Computed values

- ordered Hf0.2Zr0.8N (space group No. 87), beryllium interstitial (Be_i): DFT-r2SCAN change of the cell's net moment with one Be atom added 0.00 μB